Calculated properties

Q: What does DFT (r2SCAN) give for Mg2TiO4 in C2/m?
A: The density is 3.287 g/cm³, the mean distance to the nearest neighbour is 1.941 Å, the lattice constant a is 10.91 Å, the lattice constant b is 3.148 Å, the lattice constant c is 4.981 Å and the β of the conventional cell is 108.5 °.
In experiments on Mg2TiO4 (Fd-3m), the density is 3.52 g/cm³ (293 K).

Q: What does DFT (r2SCAN) give for NaRhBr6 in R-3?
A: The density is 4.553 g/cm³, the mean distance to the nearest neighbour is 2.531 Å, the lattice constant a is 6.709 Å and the mean distance from the Br site to its first shell of neighbours is 2.469 Å.

Task: estimate the DFT (r2SCAN) result for BaRhAl4Si2 in P4/mmm.
Answer: density 4.404 g/cm³, mean distance to the nearest neighbour 2.611 Å, lattice constant a 4.288 Å, lattice constant c 8.292 Å and mean distance from the Ba site to its 16 nearest neighbours 3.395 Å

Q: What does DFT-PBEsol give for MgCa2S3 in Immm?
A: The density is 2.674 g/cm³, the mean distance to the nearest neighbour is 2.694 Å, the lattice constant a is 3.869 Å, the lattice constant b is 5.543 Å, the lattice constant c is 11.62 Å and the mean distance from the Ca site to its 6 nearest neighbours is 2.782 Å.

Q: What does DFT (r2SCAN) give for WAu6Sn in P4/mmm?
A: The density is 17.11 g/cm³, the mean distance to the nearest neighbour is 2.857 Å, the lattice constant a is 4.374 Å, the lattice constant c is 7.530 Å and the mean distance from the Au site to its 12 nearest neighbours is 2.955 Å.

Q: What does DFT (r2SCAN) give for LaAg3In2 in Cmmm?
A: The density is 8.450 g/cm³, the mean distance to the nearest neighbour is 2.923 Å, the lattice constant a is 5.905 Å, the lattice constant b is 9.813 Å, the lattice constant c is 4.695 Å and the mean distance from the In site to its 8 nearest neighbours is 2.908 Å.

Task: estimate the DFT (r2SCAN) result for NbSi4C2Ge3 in Imm2.
Answer: density 4.512 g/cm³, mean distance to the nearest neighbour 2.054 Å, lattice constant a 3.213 Å, lattice constant b 18.62 Å, lattice constant c 5.502 Å and mean distance from the Nb site to its 2 nearest neighbours 2.183 Å

Task: estimate the DFT (r2SCAN) result for MgHfPt4Zn2 in P4/mmm.
Answer: density 14.86 g/cm³, mean distance to the nearest neighbour 2.725 Å, lattice constant a 4.636 Å, lattice constant c 5.793 Å and mean distance from the Pt site to its 8 nearest neighbours 2.733 Å

Task: estimate the DFT (r2SCAN) result for Al3P2Sb in Cm.
Answer: density 3.152 g/cm³, mean distance to the nearest neighbour 2.419 Å, lattice constant a 17.57 Å, lattice constant b 4.034 Å, lattice constant c 8.091 Å and β of the conventional cell 103.5 °

Q: What does DFT (r2SCAN) give for Li2MgZnAs2 in P-4m2?
A: The density is 3.780 g/cm³, the mean distance to the nearest neighbour is 2.595 Å, the lattice constant a is 4.109 Å, the lattice constant c is 6.594 Å and the mean distance from the Li site to its 13 nearest neighbours is 3.150 Å.

Q: What does DFT (r2SCAN) give for Rh10SnPb in C2/m?
A: The density is 12.61 g/cm³, the mean distance to the nearest neighbour is 2.693 Å, the lattice constant a is 7.785 Å, the lattice constant b is 7.825 Å, the lattice constant c is 6.172 Å and the β of the conventional cell is 108.4 °.

Task: estimate the r2SCAN+rVV10 result for PdPt2Se6 in R-3.
Answer: density 8.715 g/cm³, mean distance to the nearest neighbour 2.515 Å, lattice constant a 6.483 Å, lattice constant c 15.24 Å, mean distance from Pd to its 6 nearest neighbours 2.524 Å and mean distance from Pt to its 6 nearest neighbours 2.515 Å

Task: estimate the DFT-PBEsol result for LiSc2NbO6 in R3.
Answer: density 4.168 g/cm³, mean distance to the nearest neighbour 1.989 Å, lattice constant a 5.261 Å, lattice constant c 14.25 Å and mean distance from the Sc site to its 3 nearest neighbours 2.066 Å

Q: What does DFT (r2SCAN) give for IrNi2Ge4 in R-3m?
A: The density is 9.418 g/cm³, the mean distance to the nearest neighbour is 2.437 Å, the lattice constant a is 3.775 Å, the lattice constant c is 25.72 Å and the mean distance from the Ir site to its 8 nearest neighbours is 2.538 Å.

Task: estimate the DFT (r2SCAN) result for Zn4Pb2Se4TeS in Cm.
Answer: density 5.709 g/cm³, mean distance to the nearest neighbour 2.493 Å, lattice constant a 15.19 Å, lattice constant b 4.025 Å, lattice constant c 12.20 Å and β of the conventional cell 116.1 °

Task: estimate the DFT (r2SCAN) result for Mg2HgZnS4 in P-4m2.
Answer: density 4.058 g/cm³, mean distance to the nearest neighbour 2.427 Å, lattice constant a 4.001 Å, lattice constant c 11.32 Å and mean distance from the S site to its 4 nearest neighbours 2.452 Å